{"compound": "scheelite-type BaWO4", "space_group": "I41/a, #88", "system": "(001) slab, 12.9 Å film", "method": "PW91", "computed E_g^dir [eV]": 4.463}